Calculated properties

compound & space group & case & functional & result \\
\hline
ordered Ge$_{0.75}$Si$_{0.25}$ & P3 & - & DFT-r2SCAN & lattice constant a 6.841 Å; c-axis lattice parameter 6.525 Å \\
Zr2Nb2CN & P4mm & Hf substituting for Zr (next to 1 N), 25% Hf & DFT-r2SCAN & lattice constant a 3.149 Å; c-axis lattice parameter 9.121 Å; average distance from the dopant atom to the nearest neighboring atom 2.236 Å; change in average atomic volume -0.527 % \\
Ta3NbCo8 & P-4m2 & Mo substituting for Ta (next to 12 Co and 4 Ta), 1 in 6 & DFT-r2SCAN & lattice constant a 4.774 Å; c-axis lattice parameter 6.749 Å; mean distance between the dopant and its 16 nearest neighbours 2.813 Å; change in average atomic volume -0.396 % \\
ordered GaTe$_{0.5}$S$_{0.5}$ & - & 2D slab & DFT-r2SCAN & lattice constant a 3.871 Å; b 6.621 Å; geometric thickness (center to center of the outermost atoms) 5.176 Å \\